{"compound": "CaScS2", "space_group": "No. 166", "method": "PET-OMAD-S (machine-learned potential)", "formation energy [eV per atom]": -2.09}